Crystal; Space group; Case; Method; Remark; Result
reaction Al(CH3)3(g) + 1/3 [CuCl]3(g) → Cu(s) + Al(CH3)2Cl(g) + CH3(g); -; -; CCSD(T) with measured sublimation enthalpies; -; reaction enthalpy at 298 K 0.57 eV
freestanding SnO2 thin film with (001) surfaces and 2 cation layers derived from the orthorhombic α-PbO2-type structure (Pbcn); -; Miller indices referred to a 4.7 × 5.7 × 5.2 Å cell, clean surface; r²SCAN+rVV10; "not checked against measurements; the film left that phase as it relaxed, and what it became depends on the search"; "excess energy per surface area (mean of both faces, relative to the crystal) 1.757 J/m²; energy relative to the bulk rutile (P42/mnm) phase 1525.3 meV per cation; magnitude of the difference between its faces' vacuum levels 0.00 eV"
H-decorated C_O defect in the near-interface region of a-Al2O3 on bixbyite In2O3(001); -; at a depth of 6.2 Å from interface 1 in bixbyite In2O3; HISS; "one site in one model; includes a wider rearrangement of the stack; an unsure charge correction; its depth differs with its charge; the passivant doesn't stay bonded at the defect; not checked against measurements"; "binding energy (positive if bound) relative to a free H atom (Fermi level at the VBM of bixbyite In2O3) 4.53 eV; binding energy (positive if bound) relative to a free H atom (Fermi level at mid-gap of bixbyite In2O3) 2.75 eV"
α-cristobalite SiO2(101) with 4.9 single silanols per nm²; -; "etch step (*O)3SiF + HF(g) → (*O)2SiF2 + *OH (HF breaking the Si-O back bond; biaxially strained by +2%), 1.70 nm² cell"; r²SCAN+rVV10; -; "highest occupied level of the slab (before the step, relative to vacuum) -8.14 eV; lowest unoccupied level of the slab (before the step, relative to vacuum) -1.54 eV; change in the cell's outward dipole (at the transition state, from the surface before the step) -0.05 e Å"
α-Al2O3; R-3c, rhombohedral; Co_i, q = +1, S = 1, approximate S6 symmetry; HSE06; -; "net spin on all the Al atoms -0.03 electrons; net spin on all the Co atoms 1.84 electrons; net spin on all the O atoms 0.18 electrons"
amorphous Ga-Zn oxide (Ga:Zn = 2:1); -; "Ga atom (with a share of the trapped electrons; neighbours O at 1.87, 1.89 and 1.92 Å; nearest metal Zn at 2.31 Å; 4.15 Å from the defect) at interstitial H (charge -1; as a hydroxyl; nearest metals Zn at 2.2 Å, Zn at 2.5 Å, Ga at 2.5 Å, Ga at 2.7 Å and Ga at 2.7 Å)"; LAK ΔSCF on r²SCAN geometries; "not checked against measurements; a learned potential made the glass; the structure isn't a minimum in HSE06; metals trap two of the electrons; includes a lasting rearrangement of the glass; without the cell's charged background, about 0.2 eV higher per unit of positive charge"; core-level Ga 2p binding-energy shift (relative to its element's mean in the defect-free film) -1.07 eV
Al(N(CH3)2)2(dmap) adsorbed on Al-terminated NiAl(100); -; dmap: 1-dimethylamino-2-propoxide; RPBE//rev-vdW-DF2; the same calculation in rev-vdW-DF2 missed its lab check on binding energies; "harmonic free energy of adsorption at 10 Pa (200 °C) 0.46 eV; harmonic free energy of adsorption at 10 Pa (300 °C) 0.79 eV; harmonic free energy of adsorption at 10 Pa (400 °C) 1.13 eV"
alpha-quartz GeO2; P3121, trigonal; Vac_O–Y_Ge complex, charge +1, atom: Y with 4 O at 2.05 to 2.94 Å, part of the defect; HSE06 ΔSCF on r²SCAN geometries; such values missed their lab check, which had only other elements; core-level Y 3d binding-energy shift (relative to Y on Ge's site at charge -1) 2.42 eV